{"compound": "bare C54-TiSi2(001) versus amorphous SiO2 with 4.1 OH per nm²", "system": "initial uptake of bis(2,4-dimethylpentadienyl)ruthenium with no inhibitor, precursor at 10 Pa", "method": "transition-state theory on optB88-vdW//r2SCAN+rVV10 (no better than guessing on published processes)", "remark": "r2SCAN+rVV10 missed its lab check on sticking probabilities; first steps on ideal surfaces, not a film's selectivity; one patch of a glass that a learned potential made; the slab has a lower form; this approach missed its lab check on selectivity; uptake on SiO2 is rough; uptake on TiSi2(001) may be too high", "log10 of the uptake rate on TiSi2(001) over that on SiO2 at 250 °C": 4.6, "log10 of the uptake rate on TiSi2(001) over that on SiO2 at 350 °C": 4.3}